At the PBE+D3(BJ) level, a 2D form of zirconium telluride ZrTe2 (P-3m1) (2 layers) shows an average nearest-neighbor distance of 2.885 angstrom, a thickness excluding van der Waals radii of 10.25 angstrom and an average interlayer spacing of 6.588 angstrom.
At the PBE+D3(BJ) level, a 2D form of cadmium iodide CdI2 (R3m) (2 layers) shows an average nearest-neighbor distance of 3.003 angstrom, a thickness excluding van der Waals radii of 10.34 angstrom and an average interlayer spacing of 6.861 angstrom.
At the GGA-PBEsol level, the MnP-type NiSi(001) surface (13.8 Å film) shows an average nearest-neighbor distance of 2.259 angstrom, a slab thickness between the outermost nuclei of 12.30 angstrom and a shortest interatomic contact of 2.223 angstrom.
According to GGA-PBE, the Al5P4As(100) surface (I-4) (13.2 Å film) has an average nearest-neighbor distance of 2.369 angstrom, a slab thickness between the outermost nuclei of 12.37 angstrom and a shortest interatomic contact of 2.318 angstrom.